Simulation summary

Task: estimate the hybrid DFT (HSE06) result for Na2 Sc2 Te6 U1 (C2/m).
Answer: computed band-gap energy 1.65 eV